Computed values

hybrid DFT (HSE06) gives Ge3Si4C5 (space group P3m1) (remark: doubtful: it includes the strain energy of another functional's geometry) a formation energy of 0.7 eV per atom. DFT (r2SCAN) gives SrSe4 (space group C2/c, monoclinic) (remark: doubtful: it includes the strain energy of another functional's geometry) a formation energy of -0.8 eV per atom. LAK predicts that RbKSnCl6 (space group I-4, tetragonal) has a formation energy of -1.8 eV per atom. SevenNet-0 (machine-learned potential) gives CaCuF6 (space group C2/m, monoclinic) a formation energy of -2.1 eV per atom. DFT (r2SCAN) predicts that MgTa2S4 (space group Pnnm, orthorhombic) has a formation energy of -1.4 eV per atom. DFT (PBEsol) gives CaAu2 (space group P6/mmm) a formation energy of -0.7 eV per atom. MACE-MPA-0 (machine-learned potential) gives CaAg2GeSSe3 (space group P1, triclinic) a formation energy of -0.6 eV per atom. WC predicts that TaAsS (space group P4/nmm, tetragonal) (remark: doubtful: it includes the strain energy of another functional's geometry) has a formation energy of -0.3 eV per atom. BLYP gives LaIrPtSi2 (space group P4/nmm) (remark: doubtful: it includes the strain energy of another functional's geometry) a formation energy of -1.0 eV per atom. DFT (r2SCAN) gives Y2Cu2Cd (space group Immm, orthorhombic) (remark: doubtful: it includes the strain energy of another functional's geometry) a formation energy of -0.3 eV per atom. hybrid DFT (HSE06) gives TaGe2 (space group Pnma) a formation energy of -0.2 eV per atom. optPBE-vdW predicts that RuPt3Al4 (space group P4/mmm, tetragonal) has a formation energy of -0.9 eV per atom. hybrid DFT (HSE06) predicts that Sn3Ge5Te8 (space group Cm, monoclinic) (remark: doubtful: it includes the strain energy of another functional's geometry) has a formation energy of -0.1 eV per atom. DFT (LDA) predicts that BaIrGa2 (space group Cmcm, orthorhombic) (remark: doubtful: it includes the strain energy of another functional's geometry) has a formation energy of -0.5 eV per atom. DFT (LDA) predicts that VRe (space group Imma) (remark: doubtful: it includes the strain energy of another functional's geometry) has a formation energy of -0.3 eV per atom. hybrid DFT (HSE06) predicts that MgGa2SSe3 (space group P1, triclinic) has a formation energy of -0.9 eV per atom.